B1 magnesium monoxide, Rh replacing Mg (RhMg), charge +2, spin 1/2, about D4h symmetry / r²SCAN on HSE06 geometries / net spin magnetization summed over all Mg sites: 0.01 electrons / net spin magnetization summed over all O sites: 0.33 electrons / net spin magnetization summed over all Rh sites: 0.66 electrons